DFT results

Within r2SCAN+rVV10, Bi₄GeTe₇ (P3m1, trigonal) is found to have a net magnetic moment μ of 0.00 Bohr magnetons per atom.
Nb₃Mn₈Zn₂Al₃ (I4/mmm, tetragonal) was studied in r²SCAN, where its net magnetic moment μ equals 1.40 Bohr magnetons per atom.
Within r²SCAN, Sr₅Ca₂Al₇ (R3̄m, rhombohedral) is found to have a net magnetic moment μ of 0.00 Bohr magnetons per atom.
Within r²SCAN, Tl₂Ba₂O₅ (Cc, monoclinic) is found to have a net magnetic moment μ of 0.00 Bohr magnetons per atom.
Within r2SCAN+rVV10, CsAlBr4 (I41/a) is found to have a net magnetic moment μ of 0.00 Bohr magnetons per atom.
Cs₂CuGaCl₆ (Imm2, orthorhombic) was studied in r2SCAN+rVV10, where its net magnetic moment μ equals 0.00 Bohr magnetons per atom.
Within r2SCAN+rVV10, Cs₂RhF₅ (P4/mmm, tetragonal) is found to have a net magnetic moment μ of 0.00 Bohr magnetons per atom.
Within r²SCAN, LiMn₂TaO₆ (R3, rhombohedral) is found to have a net magnetic moment μ of 0.20 Bohr magnetons per atom.
Within r²SCAN, BaCaH₂(NH₂)₂ (Pm, monoclinic) is found to have a net magnetic moment μ of 0.00 Bohr magnetons per atom.
LiPdCl₃ (R3c, rhombohedral) was studied in r2SCAN+rVV10, where its net magnetic moment μ equals 0.00 Bohr magnetons per atom.
Within r2SCAN+rVV10, FeBr3 (R-3c) is found to have a net magnetic moment μ of 0.00 Bohr magnetons per atom.
Within r2SCAN+rVV10, Hf₃TeSe₅ (P31m, trigonal) is found to have a net magnetic moment μ of 0.00 Bohr magnetons per atom.
LaCuS₂ (P2₁/c, monoclinic) was studied in PBE, where its net magnetic moment μ equals 0.00 Bohr magnetons per atom.
Within r²SCAN, Cs₂LiAl₃F₁₂ (R3̄m, rhombohedral) is found to have a net magnetic moment μ of 0.00 Bohr magnetons per atom.
Within r²SCAN, Hf₂Zr₂In (I4/mmm, tetragonal) is found to have a net magnetic moment μ of 0.00 Bohr magnetons per atom.
Within r2SCAN+rVV10, HfTa₃Te₂ (P4mm, tetragonal) is found to have a net magnetic moment μ of 0.00 Bohr magnetons per atom.